First-principles data

At the EAM (force field) level, AlPd6Mo (P4/mmm, no. 123) shows a wavenumber of the lowest-lying optical phonon at the Brillouin zone centre (negative if imaginary) of 87.34 cm-1. According to r²SCAN, PtNi (R-3m) (-1% biaxial strain in the (11-20) plane) has a wavenumber of the lowest-lying optical phonon at the Brillouin zone centre (negative if imaginary) of 132.3 cm-1.